DFT results

* clean GaP(110), etch step *GaBr2 + HBr(g) → *GaBr2-Br + H (on 1 P), where Br is shared with Ga (HBr splitting its H-Br bond; once the site has reacted with 2 HBr), 1.25 nm² cell: r²SCAN+rVV10 (remark: the saddle covers only a later part of the step) transition-state Bader charge of the reacting Ga atom 1.25 e, transition-state Bader charge of the reacting P atom -0.12 e, transition-state Bader charge of the reacting Br atom -0.60 e, transition-state Bader charge of the reacting H atom -0.45 e
* bare (010) surface of β-Ga2O3, reaction H2 → H* + H* (dissociative adsorption), 1.37 nm² cell: r²SCAN+rVV10 transition-state Bader charge of the reacting Ga atom 1.86 e, transition-state Bader charge of the reacting O atom -1.23 e